Simulation summary

According to r2SCAN+U shifted to the HSE06 gap, Na2LiMn(CO3)(PO4) (P21/m, monoclinic) has a direct absorption onset at α = 1 μm⁻¹ of 6.28 eV, a computed energy difference ΔE (absorption onset minus band gap) of 1.05 eV, a direct absorption onset at α = 10 μm⁻¹ of 7.49 eV, an α_dir(589 nm) of 0.00 per μm and a η_max of an ideal 0.5 μm thick solar cell (direct transitions only) of 0.0 %.